HSE06 run on Sn on Ga's site with added H near the interface of amorphous Al2O3 on β-Ga2O3(-201), 0.5 Å from interface 1 on the β-Ga2O3 side (remark: one site in one model; a metastable level; includes a wider rearrangement of the stack; this method missed its lab check) finished: transition level above valence band of β-Ga2O3 (+1/0) = 2.38 eV
TASK run on H_i near a-SiO2 on β-Ga2O3(010), within amorphous SiO2, 0.6 Å off interface 2, attached to 1 O in charge state q = +1, to 1 Ga in charge state q = -1 (remark: one site in one model; the same calculation in HSE06 missed its lab check) finished: transition level above valence band of β-Ga2O3 (+1/-1) = 3.22 eV